With PET-OMAD-S+D3(BJ) (machine-learned potential), we obtain for Ba3Bi2P4 [C2/c] a volume per atom of 29.9 Å^3/atom.